{"formula": "Σ7 (123) boundary in copper with carbon occupying interstitial position 2", "xc": "r2SCAN (VASP, on a learned potential's structure, cutoff ev: 450, mesh ang: 32)", "per-defect segregation energy [eV]": -0.8, "interfacial energy of the grain boundary [J m⁻²]": 0.43}